Computed values

hybrid DFT (HSE06) predicts that a neutral vanadium vacancy (Vac(V)) (site 4 of 5) in V₁₂Ga₃Sn [Pmmm] (32-atom cell, from the pure elements) (remark: doubtful: it includes the strain energy of another functional's geometry) has a defect formation energy of 2.03 eV.